First-principles data

Zn+Ge co-substituted AlN in the zinc blende structure (cation site fractions: Zn 16.7%, Ge 16.7%) (zero external stress, random alloy modelled by one Al$_{32}$Zn$_{8}$Ge$_{8}$N$_{48}$ SQS) was studied in r²SCAN+rVV10, where its N effective coordination number equals 3.9 and its mean interatomic distance from N to its bonded neighbors equals 1.899 Å.

layered hexagonal (held flat) GaN with Be on 25% of the cation sites and Zr on 25% of the cation sites (stress-free, one quasi-random Ga24Be12Zr12N48 cell) was studied in r²SCAN+rVV10, where its N effective coordination number equals 3.2 and its mean interatomic distance from N to its bonded neighbors equals 1.902 Å.